- Ni3MoO6 [C2/m]: r2SCAN+U ΔEf -1.5 eV/atom
- monoclinic CuPt₂ScO₆ [No. 6]: DFT-r2SCAN (remark: the magnetic order is undecided) maximum local moment m_max 0.59 μB, Js 0.00 T, absolute DOS spin polarization at EF 0.00 %, FM stabilisation energy against the most favourable competing order -1.8 meV per magnetic atom
- monoclinic HgZn₄Se₅(2 1 1̄) [No. 5]: r2SCAN+rVV10 surface energy 0.5 J/m2
- monoclinic Ta₃AgSi [No. 8]: DFT-r2SCAN ΔEf -0.3 eV/atom
- cubic Ta₂V₆Fe₄Ru₁₂ZnGe₇ [No. 216]: DFT-r2SCAN ΔEf -0.3 eV/atom
- trigonal Sc₁₅Ru₁₆N₁₅ [No. 143], spin-restricted: DFT-r2SCAN ΔEf -1.2 eV/atom
- tetragonal LaTaN₂S [No. 99]: r2SCAN+D4 crystal density 7.07 g/cc, formation energy ΔEcp relative to the most competing phases 129 meV/atom
- hexagonal Co₂VSi [No. 194]: DFT-r2SCAN crystal density 7.09 g/cc, formation energy ΔEcp relative to the most competing phases 139 meV/atom, cohesive energy Ec 5.02 eV/atom, Fermi-level density of states 0.55 per eV per atom
- monoclinic Na₂HfS₃ [No. 15]: DFT-HSE06 calculated direct gap Eg^dir 3.32 eV, crystal density 4.25 g/cc, formation energy ΔEcp relative to the most competing phases -165 meV/atom
- tetragonal TiMo₂In [No. 129]: DFT-r2SCAN ΔEf -0.1 eV/atom
- monoclinic Cr₄Si₃ [No. 3]: DFT-r2SCAN calculated electronic band gap 0.0 eV
- monoclinic Mg₄TaN₄ [No. 12]: DFT-r2SCAN ΔEf -1.1 eV/atom